First-principles data

With r2SCAN with HSE06 band edges, we obtain for the Nb_Si defect in K4 Nb8 O34 P4 Si1 [No. 115] (in the growth that favours it most) (remark: further charges may be stable; By its imaginary polar vibration the perfect crystal would distort at 0 K, and these numbers are for the undistorted form) a formation energy for EF in the middle of the band gap of -1.44 eV.
Calculations on Cr2 Ga1 Mo1 [No. 40] with r2SCAN+SOC yield a magnetocrystalline anisotropy energy per unit volume of 0.21 MJ/m³ and a MCA energy of 0.036 meV per magnetic atom.
With r2SCAN, we obtain for Ir1 La2 Zn7 [No. 115] an EFG asymmetry (La) of 0.12, an EFG Vzz (Ir) of 3.48 ×10²¹ V/m² and an EFG asymmetry (Ir) of 0.00.
With r2SCAN+rVV10, we obtain for Ccce AuSn4(010) on Pm-3m YPt3(100) (remark: the work of separation and contact potential missed their lab checks) a junction contact potential of -0.88 eV.
With r2SCAN, we obtain for Ir-193 Moessbauer spectrometry of Ir1 La1 O6 Sc1 [No. 163] a quadrupolar splitting for Ir of -0.08 mm/s, an EFG Vzz (Ir) of -0.50 ×10²¹ V/m² and an EFG asymmetry (Ir) of 0.42.
With r2SCAN, we obtain for the Ti3Nb–a-SiO2 interface (remark: a learned potential made the glass; the effective work function missed its lab check) a W_sep (unrelaxed) of 3.095 J/m2.
Calculations on ScMnSb2 [P4/nmm] with r2SCAN+SOC yield an orbital magnetic moment of scandium with spins along c of 0.008 Bohr magnetons, an orbital magnetic moment of manganese with spins along c of 0.019 Bohr magnetons and a manganese orbital moment m_orb for S ∥ a of 0.026 Bohr magnetons.
Calculations on Fe1 Hf5 Ru4 [No. 123] with r2SCAN+SOC yield a magnetocrystalline anisotropy energy per unit volume of 0.070 MJ/m³ and a MCA energy of 0.072 meV per magnetic atom.